SrAg₂Te₂ (space group #15)
functional: optPBE-vdW
m_e*: 0.18 m_0

C₂N₂H₅Cl (space group #36), nanosheet, 2L
functional: rSCAN
m_e*: 3.38 m_0

In2Al3P2As3 (space group Imm2)
functional: r2SCAN+D4
m_e*: 0.38 m_0

ordered Mg₀.₂₅Zn₀.₅Cd₀.₂₅O (space group #47)
functional: PBEsol
m_e*: 0.18 m_0

ordered Zn₀.₄Cd₀.₆Se₀.₁S₀.₁Te₀.₈ (space group #1)
functional: r2SCAN
m_e*: 0.11 m_0

ScBi₂Se₂S₂Cl (space group #8)
functional: PBEsol
m_e*: 0.22 m_0

Mg3ZnGa2P2N8 (space group P1)
functional: r2SCAN
m_e*: 0.32 m_0

ordered Mg₀.₂₅Cd₀.₇₅Se₀.₂₅Te₀.₇₅ (space group #156)
functional: r2SCAN-L
m_e*: 0.13 m_0

Rb₂CuAuCl₆ (space group #139)
functional: r2SCAN+D3(BJ)
remark: doubtful: the gap is so narrow that the bands may be inverted
m_e*: 0.17 m_0

strontium yttrium oxide (space group #227)
functional: OFR2
m_e*: 0.45 m_0

NaLiTe (space group #129)
functional: r2SCAN+rVV10
m_e*: 0.45 m_0

ordered Mg₀.₄Zn₀.₆Se₀.₈Te₀.₂ (space group #160)
functional: r2SCAN+SOC
m_e*: 0.15 m_0

Cs2BaCd2O4 (space group C2/m)
functional: rVV10
m_e*: 0.36 m_0

K3Ag2AuAs2 (space group C2/m)
functional: r2SCAN
m_e*: 0.26 m_0

CsKZnSn (space group Ama2)
functional: HSE06
m_e*: 0.63 m_0

FrK₂AgAu₂Bi₂ (space group #12)
functional: r2SCAN
m_e*: 0.23 m_0

ordered Mg₀.₅Zn₀.₂₅Cd₀.₂₅S (space group #8)
functional: MS-B86bl
m_e*: 0.24 m_0

SrSiVBiO₈ (space group #143)
functional: r2SCAN
m_e*: 0.74 m_0

PbGeI₄ (space group #12), nanosheet, 1 monolayer
functional: rVV10
m_e*: 0.25 m_0

BaMnP2S8 (space group P-3)
functional: N12
remark: doubtful
m_e*: 0.70 m_0

In7GaSe8 (space group Cm), sheet, 1 layer
functional: HSE12s+SOC
m_e*: 0.19 m_0

Al4SeS5 (space group Cm)
functional: LDA
m_e*: 0.53 m_0

Sr₂ZnO₂I₂ (space group #139), nanosheet, 1 monolayer
functional: r2SCAN+D3(BJ)
m_e*: 0.43 m_0

GeSeTe (space group #24)
functional: HLE16
m_e*: 0.42 m_0